Calculated properties

At the B2GP-PLYP-D3(BJ)//ωB97X-D3(BJ) level, the gas-phase dissociative ionization e⁻ + Ru(Me-amd)2(CO)2 → Ru(Me-amd)2(CO)⁺ + CO + 2 e⁻ (Me-amd: N,N'-dimethylacetamidinato) (remark: not checked against measurements) shows a 0 K thermochemical threshold energy of 8.40 eV. At the r²SCAN-D4//ωB97X-D3(BJ) level, O⁺ fragment ion production via e⁻ + ReO₂H → Re(O)H + O⁺ + 2e⁻ in the gas phase (remark: not checked against measurements; a ground state's spin is unsure) shows a 0 K thermochemical threshold energy of 20.77 eV. According to CCSD(T)//ωB97X-D3(BJ), the gas-phase dissociative ionization e⁻ + SiCl(NMe2) → Si(NMe2) + Cl⁺ + 2 e⁻ (remark: not checked against measurements) has a 0 K thermochemical threshold energy of 17.37 eV. At the PBE0-D3(BJ)//ωB97X-D3(BJ) level, the gas-phase dissociative electron attachment e⁻ + SiMe3(OAc) → SiMe2(OAc)⁻ (rearranged) + CH3 (remark: not checked against measurements) shows a 0 K thermochemical threshold energy of 2.62 eV. According to B2GP-PLYP-D3(BJ)//ωB97X-D3(BJ), the gas-phase dissociative electron attachment e⁻ + RhCp(NH3) → RhCp⁻ + NH3 (remark: not checked against measurements) has a 0 K thermochemical threshold energy of 0.48 eV. At the PBE0-D3(BJ)//ωB97X-D3(BJ) level, H⁺ fragment ion production via e⁻ + RuH₂(CO) → RuH(CO) + H⁺ + 2e⁻ in the gas phase (remark: not checked against measurements) shows a 0 K thermochemical threshold energy of 16.42 eV. According to PBE0-D3(BJ)//ωB97X-D3(BJ), the gas-phase dissociative electron attachment e⁻ + MoCl3(NEt2) → MoCl2(NEt2) + Cl⁻ (remark: not checked against measurements) has a 0 K thermochemical threshold energy of -0.10 eV. According to PBE0-D3(BJ)//ωB97X-D3(BJ), the gas-phase dissociative ionization e⁻ + La(OMe)3 → La(OMe)2⁺ + OCH3 + 2 e⁻ (remark: not checked against measurements) has a 0 K thermochemical threshold energy of 9.21 eV. According to B2GP-PLYP-D3(BJ)//ωB97X-D3(BJ), the gas-phase dissociative electron attachment e⁻ + n-C3F7 → C2F4 + CF3⁻ (parent molecule: heptafluoropropyl radical) (remark: not checked against measurements) has a 0 K thermochemical threshold energy of 0.08 eV. According to CCSD(T)//ωB97X-D3(BJ), H⁺ fragment ion production via e⁻ + AlH₂I → AlHI + H⁺ + 2e⁻ in the gas phase (remark: not checked against measurements) has a 0 K thermochemical threshold energy of 17.10 eV. According to CCSD(T)//ωB97X-D3(BJ), GeHF⁻ formation by electron attachment to gas-phase GeHF₂ with loss of a neutral fluorine atom (remark: not checked against measurements) has a 0 K thermochemical threshold energy of 2.91 eV. At the r²SCAN-D4//ωB97X-D3(BJ) level, H⁺ fragment ion production via e⁻ + RhH₂F → RhHF + H⁺ + 2e⁻ in the gas phase (remark: not checked against measurements; a species has a lower, rearranged form) shows a 0 K thermochemical threshold energy of 16.46 eV. At the PBE0-D3(BJ)//ωB97X-D3(BJ) level, H⁻ formation from gaseous TeHCl by electron-induced ion-pair dissociation, leaving TeCl⁺ (remark: not checked against measurements) shows a 0 K thermochemical threshold energy of 10.75 eV. According to B2GP-PLYP-D3(BJ)//ωB97X-D3(BJ), the gas-phase dissociative ionization e⁻ + Al(vinyl)2 → Al(vinyl)⁺ + C2H3 + 2 e⁻ (remark: not checked against measurements) has a 0 K thermochemical threshold energy of 10.02 eV. According to PBE0-D3(BJ)//ωB97X-D3(BJ), the gas-phase dissociative ionization e⁻ + Hf(MeCp)(NMe2) → Hf(NMe2)⁺ + MeCp + 2 e⁻ (remark: not checked against measurements; a ground state's spin is unsure) has a 0 K thermochemical threshold energy of 10.00 eV. According to PBE0-D3(BJ)//ωB97X-D3(BJ), the gas-phase dissociative electron attachment e⁻ + SnF(OH)2 → SnF(OH) + OH⁻ (remark: not checked against measurements) has a 0 K thermochemical threshold energy of 0.09 eV. According to r²SCAN-D4//ωB97X-D3(BJ), the gas-phase dissociative electron attachment e⁻ + AlMeI2 → AlI2⁻ + CH3 (remark: not checked against measurements) has a 0 K thermochemical threshold energy of 0.71 eV. According to CCSD(T)//ωB97X-D3(BJ), the gas-phase dissociative ionization e⁻ + InMe2(vinyl) → InMe2 + C2H3⁺ + 2 e⁻ (remark: not checked against measurements) has a 0 K thermochemical threshold energy of 11.73 eV. At the ωB97M-V//ωB97X-D3(BJ) level, the gas-phase dissociative ionization e⁻ + Pt(CO)2 → Pt(CO)⁺ + CO + 2 e⁻ (remark: not checked against measurements; unsure, as CCSD(T) disagrees) shows a 0 K thermochemical threshold energy of 10.85 eV. At the B2GP-PLYP-D3(BJ)//ωB97X-D3(BJ) level, the gas-phase dissociative ionization e⁻ + MoO2(NH2) → MoO(NH2) + O⁺ + 2 e⁻ (remark: not checked against measurements) shows a 0 K thermochemical threshold energy of 20.45 eV. According to CCSD(T)//ωB97X-D3(BJ), the dissociative (e,2e) reaction of gas-phase CS yielding C⁺ and atomic S (remark: not checked against measurements) has a 0 K thermochemical threshold energy of 18.45 eV. According to PBE0-D3(BJ)//ωB97X-D3(BJ), the gas-phase dissociative ionization e⁻ + MoCp2H2 → MoCpH2 + Cp⁺ + 2 e⁻ (remark: not checked against measurements) has a 0 K thermochemical threshold energy of 13.13 eV. At the PBE0-D3(BJ)//ωB97X-D3(BJ) level, the gas-phase ion-pair formation e⁻ + ZrCl3(NEtMe) → ZrCl3⁻ + NEtMe⁺ (rearranged) + e⁻ (remark: not checked against measurements; a ground state's spin is unsure) shows a 0 K thermochemical threshold energy of 7.77 eV. According to B2GP-PLYP-D3(BJ)//ωB97X-D3(BJ), the gas-phase dissociative electron attachment e⁻ + Ir(MeCp)(cod) → Ir(MeCp)⁻ + cod (cod: 1,5-cyclooctadiene) (remark: not checked against measurements) has a 0 K thermochemical threshold energy of 4.60 eV.